At the DFT-PBEsol level, InScO3 in R3c shows an elastic modulus C33 of 229.0 GPa, an elastic modulus C44 of 71.18 GPa, a Hill-averaged Poisson ratio of 0.323, a polycrystalline longitudinal sound velocity of 6.898 km/s, a transverse sound velocity v_t of the polycrystalline aggregate of 3.528 km/s and a θ_D from elastic constants of 511.2 K.

At the HISS level, hexagonal IrNi2 in P-6m2 (remark: doubtful: the cell isn't fully relaxed; without LO-TO splitting) shows a top zone-centre optical mode of 405 cm⁻¹.